Simulation summary

PBEsol ΔSCF on r2SCAN+rVV10 geometries predicts that a C atom (in C4H13N2Si; bonded to 3 H and N; one of 4 alike) of the adsorbed product of the step O-H* + SiH(NMe2)3 → O-SiH(NMe2)2* + HNMe2 on hydroxylated α-Al2O3(0001), with 15.3 bridging OH per nm² (coverage 0.73 per nm²) (remark: not checked against measurements; the product may have lower forms) has a C 1s XPS chemical shift vs. gas-phase SiH[N(CH3)2]3 (C bonded to 3 H and N) of -0.84 eV. RPBE//rev-vdW-DF2 gives the reaction Mo(N(CH3)2)2(NH)* → Mo(HN(CH3)2)(N(CH3)2)N* on Mo/N-terminated β-Mo2N(001) an E_TS − E_IS, with the adsorbed reactant as initial state of 0.92 eV. r2SCAN+rVV10 predicts that AlMe3 adsorbed on GaAs(100)-(2×2), ending in As dimers with one H each (intact molecule, surface coverage 0.78 nm^-2) (remark: not checked against measurements) has an adsorption energy relative to ½ Al2Me6 of -0.34 eV. PBEsol on r2SCAN geometries predicts that slip on (001) with slip vector [010] in PtSi (Pnma, #62) (slip between adjacent atomic layers 0.98 Å apart, cell setting with b < a < c) (remark: not checked against measurements) has a γ_usf with in-plane atomic positions held fixed and relaxation along the plane normal of 1603 mJ/m². r2SCAN on r2SCAN+rVV10 geometries gives one H2 molecule in non-crystalline MgSiO3 (remark: not checked against measurements; a learned potential made the glass; in some cells counted from a lower form of the glass, or a lower path may be missing) a median permeation activation energy E_P (5 cells, maximum along the most favorable pathway through the glass, measured from the free gas) of 1.41 eV and an energy barrier for diffusion along the easiest path through the glass (highest point minus lowest-energy site, median of 5 supercells) of 1.27 eV. transition-state theory on PBEsol with r2SCAN+rVV10's prefactor predicts that a single Au adatom on W(110) (remark: the same calculation in r2SCAN+rVV10 missed its lab check on barriers) has a hopping rate per path in the easiest direction at 25 °C of 3.8e+07 s⁻¹, a hopping rate per path in the easiest direction at 100 °C of 2.9e+08 s⁻¹, a hopping rate per path in the easiest direction at 250 °C of 2.9e+09 s⁻¹ and a hopping rate per path in the easiest direction at 400 °C of 1e+10 s⁻¹. HSE06//r2SCAN+rVV10 predicts that the reaction 1/2 H2(g) → H(surface) on wurtzite-structure ZnO (10-10) facet taken from the bare state to a surface loading of 4.5 H atoms per nm² (surface unit cell of 1.34 nm²) (remark: not checked against measurements) has a mean ΔE_rxn from zero up to this coverage of -0.16 eV and a mean energy of reaction for raising the coverage from 1.5 per nm² to this value of -0.10 eV. HISS predicts that a Si dangling bond (backed by two Si and one O) near the interface of HfO2/SiO2 on Si(001) (0.5 Å into the Si from interface 4, the lower (001) face of Si against SiO2, total charge 0, reaction: among the atoms of Si-H + HF, a step that breaks Si-H, O-H and Hf-F and forms Si-F, Hf-H and H-H) (remark: one path at one site in one model; the start differs between HSE06 and r2SCAN; not checked against measurements) has an energy of the reaction's starting structure, taking the isolated uncharged passivated site plus HF in vacuum as zero of -1.96 eV. rev-vdW-DF2//PBE0-D3(BJ) gives the gas-phase reaction cyclo[C(CH3)CH2CH2CH2CH2CH] → cyclo[C(CH3)CHCH2CH2CH2CH] + H (remark: not checked against measurements) a reaction enthalpy at 298 K of 346.0 kJ/mol. r2SCAN gives an In atom (neighbours O at 2.07, 2.15, 2.21, 2.22, 2.24 and 2.27 Å; nearest metal Ga at 3.04 Å; 3.03 Å from the defect) at interstitial H (charge 0; as H on metal; nearest metals Zn at 1.7 Å, Zn at 1.8 Å, In at 3.0 Å, Zn at 3.1 Å and Ga at 3.5 Å) in reduced-density amorphous InGaZnO4 (ρ = 5.24 g cm⁻³) (remark: a learned potential made the glass; the structure isn't a minimum in HSE06; this form is never the stable one in HSE06) a s-channel spin population in the atom's projector augmented-wave sphere of -0.001 electrons, an on-site p spin magnetisation within the PAW radius of -0.001 electrons and a net spin of d character in the atom's projector augmented-wave sphere of 0.000 electrons. r2SCAN+rVV10 on rescaled PBEsol geometries gives the solute Ru on the (110) surface of Mo (Im-3m) (unreconstructed, with the step along [1-11], on the vicinal (5 4 -1) surface with terraces 11.5 Å wide, one Ru per 8.1 Å of step, with Ru in place of a top-layer Mo atom at the step's foot) a local magnetic moment on Ru of 0.0 Bohr magnetons. binary-encounter-Bethe (BEB) theory on Hartree-Fock orbitals with an ωB97M-V threshold gives gaseous BOF (name: fluorooxoboron) (remark: not checked against measurements) a k_ion (Maxwellian electrons, k_BT = 2 eV) of 2e-17 m³/s, a k_ion (Maxwellian electrons, k_BT = 3 eV) of 2.6e-16 m³/s, a k_ion (Maxwellian electrons, k_BT = 5 eV) of 2.5e-15 m³/s and a k_ion (Maxwellian electrons, k_BT = 10 eV) of 1.8e-14 m³/s. r2SCAN+rVV10 gives NO adsorbed on hydroxylated rutile SnO2(110), with 4.7 terminal OH and 4.7 bridging OH per nm² (coverage 0.78 per nm², intact) (remark: the gap nearly closes, so it's sensitive to the cell and method) an E_def,surf of 0.02 eV, a molecular deformation energy on adsorption of 0.00 eV, an adsorbate-surface interaction energy E_int at the adsorbed geometry of -0.24 eV, a change in nonlocal dispersion energy on adsorption of -0.11 eV, a change in zero-point energy upon adsorption of 0.02 eV and a highest normal-mode wavenumber of the adsorbate in the harmonic approximation of 1846 1/cm. r2SCAN gives Cl substituting for Ti at the (131) twin boundary in C54 TiSi2 (substituting for Ti 0.4 Å from the boundary plane, one solute atom per 0.73 nm², with a the shortest axis and c the longest) (remark: not checked against measurements; the solute relaxes over 1 Å off that site) an E_seg vs. substitutional solute in bulk TiSi2 (E_seg < 0: segregation favored) of -0.59 eV. PBEsol (partly with r2SCAN force constants) + T-matrix and Boltzmann transport gives Si_B in c-BN (q = +1, without phonon-carrier scattering) (remark: the same calculation in r2SCAN missed its lab check on dopants that give free carriers; the defect's scattering is probably a little low) a 300 K lattice thermal conductivity at a defect density of 1E17 cm-3 of 868 W/m·K, a lattice thermal conductivity (LTC) with 1 × 10^18 defects/cm^3 at T = 300 K of 857 W/m·K, a phonon contribution to the thermal conductivity at 300 K with 1 × 10¹⁹ defects per cm³ of 779 W/m·K, a lattice thermal conductivity at 300 K for a defect concentration of 1 × 10²⁰ cm⁻³ of 524 W/m·K and a k_L (300 K, defect conc. 1e21 cm⁻³) of 240 W/m·K. PBEsol on r2SCAN+rVV10 geometries predicts that the short-circuited Pt/KNbO3/Pt heterostructure (tetragonal P4mm film, all layers (001)-oriented) (17 cation planes thick, ending in KO, fcc Pt strained to fit the film, abrupt single-domain model) (remark: not checked against measurements; a band edge may be pinned at the Fermi level) has an out-of-plane electric field E_z inside the film (negative if antiparallel to P) of -2.4 MV/cm. r2SCAN+rVV10 predicts that a single Ti adatom on a suspended As monolayer with the buckled hexagonal structure (remark: depends on the cell's size; such values missed their lab check) has a donor level (0/1+) above E_v of 0.12 eV, a donor level (0/1+) below E_c of 1.80 eV and a position of the +1/0 defect transition level relative to E_vac of -5.54 eV. ωB97M-V//ωB97X-D3(BJ) gives the oxidative addition reaction MoBr4 + NH3 → MoH(NH2)Br4 in the gas phase (remark: this method missed its lab check on transition metals' reaction enthalpies) an enthalpy of reaction at 298 K of 119.1 kJ/mol, a Gibbs free energy change for the reaction at 100 °C and 1 bar of 175.8 kJ/mol, a Gibbs free energy change for the reaction at 200 °C and 1 bar of 190.4 kJ/mol, a Gibbs free energy change for the reaction at 300 °C and 1 bar of 204.6 kJ/mol and a Gibbs free energy change for the reaction at 400 °C and 1 bar of 218.5 kJ/mol. r2SCAN predicts that silver atom replacing ruthenium at the Σ3 [1-10](112) symmetric tilt grain boundary in RuAl of CsCl type (solute swapped for a Ru atom 1.3 Å from the plane of the boundary, one per 0.87 nm² of boundary area) (remark: not checked against measurements; the host has moments that may be an artifact) has an E_seg vs. substitutional solute in bulk RuAl (E_seg < 0: segregation favored) of -0.01 eV. RPBE//rev-vdW-DF2 gives the elementary step Rh(CF3C(O)CC(CF3)O)(ads) → Rh(ads) + CF3C(O)CC(CF3)O(ads) on the Rh(211) surface (remark: an earlier saddle may be higher; the top lies below the separated reactants or products) an E_TS − E_IS, with the adsorbed reactant as initial state of 0.73 eV. DD-r2SCAN predicts that a vacancy of C next to a vacancy of C in 4H-SiC (P63mc) (on the quasi-cubic site of C and the quasi-cubic site of C, net spin 0 μB at charge 0 and 1 μB at charge -1) has a mass-weighted displacement ΔQ between charge states 0 and -1 of 1.61 amu^½ Å and a maximum atomic displacement between charge states 0 and -1 of 0.18 angstrom. LDA predicts that Mg-Hf co-doped wurtzite Al0.75Sc0.25N with 8.33% Mg and 8.33% Hf on the cation sites (σ = 0, single SQS configuration, Al28Sc12Hf4Mg4N48) (remark: the same calculation in r2SCAN+rVV10 missed its lab check) has a kt2 (electromechanical coupling) of 31.9 %. r2SCAN predicts that polar orthorhombic (Pca2_1) Hf0.5Zr0.5O2, Ge on 6.25% of cation sites, uncompensated O vacancies on 3.12% of O sites (stress-free cell, one SQS of composition Hf15Zr15Ge2O62, uniform +P to -P reversal, polar ↔ spacer layers) (remark: the same calculation in r2SCAN+rVV10 missed its lab check; real films switch at far lower fields) has a theoretical intrinsic coercivity from the steepest slope of the polarization-reversal path, forward of 11.1 MV/cm and a homogeneous-switching coercive field from the path's steepest slope, backward of 6.9 MV/cm. PBEsol gives Ti_Hf-V_Hf in ferroelectric orthorhombic HfO2 (in the most stable geometry along its diffusion pathway) (remark: a rival form or path lies close; not checked against measurements) a minimum eigenvalue of the elastic dipole tensor P(q = -4), electron chemical potential at the VBM (positive for a defect that expands the host) of 4.9 eV, a middle eigenvalue of the elastic dipole tensor, charge state -4, E_F at the valence band maximum (positive for lattice expansion) of 11.8 eV and an elastic dipole tensor, max. principal value (q = -4, E_F at VBM, > 0 for expansion) of 15.3 eV.